{"compound": "aluminum sulfide", "space_group": "C2/m", "system": "-1% (001) biaxial strain", "method": "MACE-MPA-0+D3(BJ) (machine-learned potential)", "lowest zone-center optical phonon frequency (negative if imaginary) [cm⁻¹]": 64.69}
{"compound": "AuLa2LiO2Se2", "space_group": "P-4m2", "system": "+2.4% (001) biaxial strain", "method": "DFT-r2SCAN", "lowest zone-center optical phonon frequency (negative if imaginary) [cm⁻¹]": 14.48, "mean electronic dielectric constant ε_∞": 6.893, "zero-frequency electronic refractive index (directional average)": 2.625}
{"compound": "Ga2PtRhTi2", "space_group": "P-6m2", "method": "SevenNet-l3i5 (machine-learned potential)", "lowest zone-center optical phonon frequency (negative if imaginary) [cm⁻¹]": 28.48}
{"compound": "AsN3Nb2Ta2", "space_group": "Pmm2", "method": "DFT-PBEsol", "lowest zone-center optical phonon frequency (negative if imaginary) [cm⁻¹]": 80.79}
{"compound": "quaternary Heusler CoMnNiSn", "method": "DFT-r2SCAN", "lowest zone-center optical phonon frequency (negative if imaginary) [cm⁻¹]": 194.7}
{"compound": "Li2S3ScSeY", "space_group": "Pm", "method": "DFT-r2SCAN", "lowest zone-center optical phonon frequency (negative if imaginary) [cm⁻¹]": 84.60, "mean electronic dielectric constant ε_∞": 5.949, "zero-frequency electronic refractive index (directional average)": 2.439}
{"compound": "TiNbVW", "space_group": "F-43m", "system": "at 6 GPa", "method": "DFT-PBEsol", "lowest zone-center optical phonon frequency (negative if imaginary) [cm⁻¹]": 176.9}
{"compound": "Ca2GeSe3", "space_group": "P-3m1", "method": "DFT-r2SCAN", "lowest zone-center optical phonon frequency (negative if imaginary) [cm⁻¹]": 28.82}
{"compound": "AsCoZr", "space_group": "F-43m", "method": "DFT-r2SCAN", "lowest zone-center optical phonon frequency (negative if imaginary) [cm⁻¹]": 218.0, "average κ_L at 300 K [W/m·K]": 21.16, "isotropic average of the lattice thermal conductivity tensor at 300 K in the absence of isotopic disorder [W/m·K]": 21.86}
{"compound": "LiMgPPt", "space_group": "F-43m", "method": "rev-vdW-DF2", "lowest zone-center optical phonon frequency (negative if imaginary) [cm⁻¹]": -88.52}
{"compound": "BrIOSr2", "space_group": "Ima2", "system": "+1.5% biaxial strain parallel to (100), zero out-of-plane strain", "method": "DFT-r2SCAN", "lowest zone-center optical phonon frequency (negative if imaginary) [cm⁻¹]": 32.03, "mean electronic dielectric constant ε_∞": 3.324, "zero-frequency electronic refractive index (directional average)": 1.823}
{"compound": "BaAl5", "space_group": "P6/mmm", "method": "DFT-PBEsol", "lowest zone-center optical phonon frequency (negative if imaginary) [cm⁻¹]": 89.83, "basal-plane resistivity due to electron-phonon scattering at 300 K [μΩ cm]": 16.17, "ρ_c (phonon-limited, 300 K) [μΩ cm]": 74.22, "λ_e-ph": 0.713, "mean free path l_e of conduction electrons at 300 K [nm]": 6.307}